Computed values

DFT-r2SCAN predicts that tetragonal ordered Ba0.75Ca0.25Zn (P4/mmm) has a barium 5d density of states at the Fermi energy per eV per barium atom of 0.97, a calcium 3d density of states at the Fermi energy per eV per calcium atom of 0.72 and a zinc 3d density of states at the Fermi energy per eV per zinc atom of 0.006.
DFT-r2SCAN predicts that Au5ZnBi (P4/mmm) has a magnitude of the Bi quadrupole coupling constant of 132 MHz and a position of the highest-frequency peak in the bismuth NQR spectrum of 21.9 MHz.
DFT-r2SCAN predicts that trigonal Cl1 F3 Sr2 (P-3m1) has a splitting of the top two valence bands of 0.00 eV.
DFT-r2SCAN gives tetragonal Ca1 O1 Sb1 Y1 (P4/nmm) a shear modulus G of 36.4 GPa, a Young modulus of 93.5 GPa, a Poisson's ratio σ of 0.29, a calculated density of 4.92 g/cm³, a bulk modulus under hydrostatic loading of 71.7 GPa and a universal elastic anisotropy index of 2.0.
DFT-r2SCAN predicts that tetragonal Ge1 Pt12 Zn3 (P4/mmm) has a calculated SOC-corrected band gap of 0.00 eV.
DFT-r2SCAN predicts that Nd2Fe15Co2 (R-3m) has an average QTAIM atomic volume of Nd of 18.4 Å³, an average QTAIM atomic volume of Fe of 13.6 Å³ and an average QTAIM atomic volume of Co of 13.0 Å³.
r²SCAN+rVV10 gives trigonal Br2 P1 Sc2 (P-3m1) a scandium 3d density of states at the Fermi energy per eV per scandium atom of 0.62, a phosphorus 3p density of states at the Fermi energy per eV per phosphorus atom of 0.042 and a bromine 4p density of states at the Fermi energy per eV per bromine atom of 0.041.
DFT-r2SCAN gives orthorhombic Hf1 La2 O5 (Pnma) a band-gap shift per unit pressure of 23.8 meV/GPa, a calculated change in band gap per unit volumetric strain of -2.90 eV, a calculated rate of change of the minimum vertical gap with the natural logarithm of volume of -2.81 eV and a bulk modulus under hydrostatic loading of 122 GPa.
DFT-r2SCAN predicts that hexagonal Fe6 Ga1 Ge1 (P-6m2) has a real relative permittivity (n² − k²) at 633 nm of -0.78 and an imaginary part of the dielectric function at 633 nm of 23.
r²SCAN+U+rVV10 gives rhombohedral I8 Li1 V3 (R-3m) an abs(m_spin) on V (SOC) of 2.53 μ_B and a total spin magnetic moment with spin-orbit coupling of 8.03 μB per formula unit.
r²SCAN+rVV10 predicts that monoclinic Ag1 Br6 K1 Y1 (C2) has a separation of the two highest valence bands in the VBM spin channel of 0.12 eV.
r²SCAN+rVV10 gives triclinic C15H17FN2O2 (P-1) an E_f of -0.20 eV atom⁻¹.
DFT-r2SCAN predicts that tetragonal Au1 Co2 Cu1 Pt4 (P4mm) has a N(EF) with SOC of 0.76 per eV per atom.
r²SCAN+rVV10 predicts that Sr3Al2As4 (Pnnm) has an electron density-of-states effective mass of 0.71 m0, an effective DOS Nc (T = 300 K) of 1.5e+19 cm⁻³, a gap to the next-higher conduction band of 0.00 eV, a mh* of 0.47 m0, a density of states effective mass of holes of 1.3 m0 and a VB effective density of states at 300 K of 3.9e+19 cm⁻³.
DFT-r2SCAN gives orthorhombic C3 Ti5 V1 (Cmmm) a net spin moment of 0.00 Bohr magnetons per atom.
DFT-r2SCAN gives hexagonal Al2 La1 Pd4 Y1 (P-6m2) an average QTAIM atomic volume of La of 22.2 Å³, an average QTAIM atomic volume of Y of 15.1 Å³, an average QTAIM atomic volume of Pd of 24.7 Å³ and an average QTAIM atomic volume of Al of 10.9 Å³.